Simulation summary

Within r²SCAN, Y2MgAl (space group P4/mmm) is found to have a density of 3.747 g/cm³, a mean distance to the nearest neighbour of 3.180 Å, a lattice constant a of 3.689 Å, a lattice constant c of 7.460 Å and a mean distance from the Mg site to its 8 nearest neighbours of 3.263 Å.

Within PBEsol, PtCd3 (space group P4/mmm, No. 123) is found to have a density of states within about 0.2 eV of the Fermi level of 0.325 states/eV per atom, a shear modulus (Hill average) of 19.19 GPa, a Young's modulus (Hill average) of 53.83 GPa, an elastic constant C11 of 127.6 GPa, an elastic constant C12 of 68.42 GPa and an elastic constant C13 of 82.65 GPa.

BaRhIrAl2 (space group I-4m2, No. 119) was studied in PBEsol+DMFT, where its largest lasting moment of a d shell in the paramagnet equals 0.022 μB, its largest instantaneous moment of a d shell equals 1.071 μB and its mass enhancement of the quasiparticles equals 1.016.

Ba2ZnTe2F2 (space group P-4m2, No. 115) was studied in r²SCAN, where its hole mass (harmonic mean over directions) equals 0.724 m_e.

NiAs-type CrTe (space group P63/mmc) was studied in PBEsol, where its formation energy equals 0.1 eV/atom.

Mg2CaBN3 (space group P63/mmc, No. 194) was studied in PBEsol, where its lowest optical phonon at the zone centre (negative if imaginary) equals 44.07 cm⁻¹.

Ca4S3Se (space group Pm-3m) was studied in HISS+SOC, where its theoretical band gap equals 3.7 eV.

RbKPb2S3 (space group Cm) was studied in HSE06 (remark: doubtful: the cell and its end members may not have kept one structure), where its energy of mixing from K2Pb2S3 and Rb2Pb2S3 in the C2/m structure equals 0.365 meV/atom.

ZrSiC2 (space group P63mc, No. 186) (-0.75% biaxial strain in the (0001) plane) was studied in PBEsol, where its energy relative to the unstrained cell equals 1.662 meV/atom and its mean in-plane stress, positive in tension equals -2.547 GPa.

Within r²SCAN, Pb3MgS4 (space group Amm2) is found to have a volume of 25 Å³/atom.

Within PBEsol, La2GeMoO8 (space group I-4, No. 82) (+0.8% biaxial strain in the (001) plane) is found to have an energy relative to the unstrained cell of 1.208 meV/atom and a mean in-plane stress, positive in tension of 1.793 GPa.

Ag5In (space group P-62m) was studied in HSE06, where its bulk modulus equals 85 GPa.

Within PBEsol, Ti5Cu (space group Cmmm, No. 65) is found to have a formation energy of 0.0 eV/atom.

In3Ga3Sb2As4 (space group Cm, No. 8) was studied in PET-MAD-S 1.6 (machine-learned potential), where its formation energy equals -0.3 eV/atom.

Within r²SCAN, K6B2AsP3 (space group P1) is found to have a mean electronic relative permittivity of 4.085 and a long-wavelength refractive index (mean over directions) of 2.021.

Within WC, PdPt2Sb2 (space group R-3m, No. 166) is found to have a theoretical band gap of 0.0 eV.

Within optPBE-vdW, β-LiAlO2 is found to have a theoretical band gap of 5.1 eV.

Within r²SCAN, ordered AlAs0.8Sb0.2 (space group I-4m2, No. 119) is found to have a volume of 24 Å³/atom.

Within revTPSS, LaIrAs (space group I41md, No. 109) (-1% biaxial strain in the (100) plane) is found to have a density of states within about 0.2 eV of the Fermi level of 0.595 states/eV per atom.

Within RPA@r²SCAN, ScZrPSe (space group R3m) is found to have a formation energy of -1.6 eV/atom.

Pb3SnS4 (space group P4/mmm, No. 123) was studied in r²SCAN, where its density equals 6.890 g/cm³, its mean distance to the nearest neighbour equals 2.941 Å, its lattice constant a equals 4.198 Å, its lattice constant c equals 11.88 Å and its mean distance from the S site to its 6 nearest neighbours equals 2.969 Å.

Be3MgSeTe3 (space group R3m) (-2.4% uniaxial strain along [0001], other dimensions held) was studied in r²SCAN, where its lowest optical phonon at the zone centre (negative if imaginary) equals 36.68 cm⁻¹.

Within r²SCAN, ZrCoGe2Si2 (space group R3m, No. 160) is found to have a resistivity times mean free path, ρλ (along c) of 16.42 10⁻¹⁶ Ω m².

ordered In0.5Al2.5N2As (space group R3, No. 146) (+2.4% biaxial strain in the (0001) plane, other dimensions held) was studied in evGW@r²SCAN, where its theoretical band gap equals 2.1 eV.